Within PBEsol, Si: silicon with 3 C and 2 N added, structure cc8fe1 is found to have an E − E_initial of -0.69 eV.
Within PBEsol, SiC: 4H-SiC with 3 Si added and 2 C removed, structure 6f5b3b is found to have an E − E_initial of 0.72 eV.
HfO2: monoclinic HfO2 with 1 Si and 2 H added, and 1 Hf and 1 O removed, in charge state −2, structure add84e was studied in DFT (r2SCAN), where its E − E_initial equals -3.49 eV.
Within PBEsol, GaN: GaN with 1 C, 1 Ga and 1 O added, and 2 N removed, in charge state +1, structure 87cab4 is found to have an E − E_initial of -0.26 eV.